DFT results

crystal	symmetry	functional	remark	result
SmNiB4	I4/mmm	r2SCAN	metallic, and in good metals electrons carry most of the heat	electronic part of the thermal conductivity at 300 K derived from the electrical resistivity via the W–F law 22 W/mK; Pugh ratio (K/G) 1.27; longitudinal elastic wave velocity (vl) 7.66 km/s; shear wave velocity 4.75 km/s; Debye velocity 5.24 km/s; θD 716 K; lower limit of lattice thermal conductivity 2.0 W/mK
ScAg2In	Fm-3m	r2SCAN	-	unscreened free-electron (Drude) plasma energy 4.65 eV; energy of the lowest-lying plasmon 11.46 eV; negative of the ratio of the real to the imaginary part of the permittivity at 633 nm 0.18; absorptance averaged over the solar spectrum in the opaque limit 47 %; visible transmittance T_vis at a film thickness of 10 nm 36 %; mean imaginary dielectric constant ε₂ due to interband transitions at wavelengths of 800 to 2500 nm 18
Ag2AuF	R3m	r2SCAN	-	Vzz(F) 6.28 ×10²¹ V/m²; fluorine electric field gradient (EFG) asymmetry parameter 0.00
ordered TlI0.4Cl0.6	C2/m	r2SCAN+rVV10	-	mean atoms-in-molecules (AIM) charge on Tl 0.67 e; mean atoms-in-molecules (AIM) charge on I -0.60 e; mean atoms-in-molecules (AIM) charge on Cl -0.72 e
Ti3NbO8	P2/m	r2SCAN+U	-	ωp 2.02 eV; r.m.s. Fermi speed 2.23 ×10⁵ m/s; product of resistivity and mean free path 31.4 ×10⁻¹⁶ Ω m²; minimum plasma frequency 1.22 eV; highest plasma frequency ωp in any direction 2.88 eV; ρλ product along the best axis 17.3 ×10⁻¹⁶ Ω m²
CeTh3S8	I4/mmm	r2SCAN	-	E above hull 15 meV/atom; E_coh 6.03 eV atom⁻¹; volumetric mass density 6.16 g/cc; spin-orbit-corrected formation energy per atom -2.237 eV atom⁻¹
Zr3NiPtAuZn3	P-6	r2SCAN	-	Vzz(Zr) 3.84 ×10²¹ V/m²; zirconium electric field gradient (EFG) asymmetry parameter 0.41; unsigned quadrupole coupling constant (QCC) of Zr 16.3 MHz; highest pure quadrupole resonance frequency of zirconium 4.76 MHz; Vzz(Ni) 6.03 ×10²¹ V/m²; nickel electric field gradient (EFG) asymmetry parameter 0.00
Sc10Sb3As3	P-62m	r2SCAN	-	DOS(EF) 0.59 per eV per atom
RaPb2O2Te	P2_1/m	HSE06	-	calculated Eg 2.16 eV
C3H6P2O3	Pmn21	HSE06	-	calculated Eg 6.08 eV
Na4PmTm3Te8	R-3m	r2SCAN+rVV10	-	electron mass m* in the basal (ab) plane 0.42 m₀; electron effective mass me* along the c direction 0.70 m₀
Sc7Zr2	Cmcm	r2SCAN	-	modulus of elasticity in shear 36.6 GPa; Young's modulus E 92.3 GPa; ν 0.26; volumetric mass density 3.76 g/cc; K 64.1 GPa; AU 0.01
manganese selenite (MnSeO3)	P2_1/c	r2SCAN+U	-	shortest Se–O distance 1.67 Å; shortest Mn–O distance 2.06 Å
LaAu5In	I-4m2	r2SCAN	metallic, and in good metals electrons carry most of the heat	Pugh ratio (K/G) 4.25; longitudinal elastic wave velocity (vl) 3.23 km/s; shear wave velocity 1.37 km/s; Debye velocity 1.55 km/s; θD 168 K; lower limit of lattice thermal conductivity 0.44 W/mK
ScPd6Ag	P4/mmm	r2SCAN	-	mean imaginary dielectric constant ε₂ due to interband transitions at wavelengths of 800 to 2500 nm 36
MoCrNi14	P4/mmm	r2SCAN	-	ΔEf 0.03 eV atom⁻¹
YZr5N6	C2/m	r2SCAN	-	volume 12.4 A^3/atom
NiPt2Al4	R-3m	r2SCAN	-	shortest Pt–Al distance 2.53 Å; shortest Ni–Al distance 2.58 Å
WCr3B2	Fmm2	r2SCAN	-	real part ε1 of the complex permittivity for 633 nm light 6.1; absorptive part ε2 of the complex permittivity for 633 nm light 32
Sc6Rh5Pd	Immm	r2SCAN	-	L* (CIELAB colour) 73; CIELAB a* 7; color parameter b* 21; CIE 1976 a,b chroma 22
Li2RuTeO6	Pnn2	r2SCAN	-	magnetic moment per atom 0.20 μB per atom
Sc6Ge2As3Te	C2/m	r2SCAN	-	Sc 3d PDOS at EF (states/eV/Sc atom) 0.30; Ge 4s PDOS at EF (states/eV/Ge atom) 0.003; Ge 4p PDOS at EF (states/eV/Ge atom) 0.60; As 4s PDOS at EF (states/eV/As atom) 0.002; As 4p PDOS at EF (states/eV/As atom) 0.11; Te 5s PDOS at EF (states/eV/Te atom) 0.001
Ca2NiZn	P2_1/m	r2SCAN	-	shortest Ni–Zn distance 2.40 Å; shortest Ca–Ni distance 2.98 Å; shortest Ca–Zn distance 3.00 Å
Ba2Pd6ZnGe	C2/m	r2SCAN	-	mean atoms-in-molecules (AIM) charge on Ba 1.31 e; mean atoms-in-molecules (AIM) charge on Pd -0.51 e; mean atoms-in-molecules (AIM) charge on Zn 0.20 e; mean atoms-in-molecules (AIM) charge on Ge 0.21 e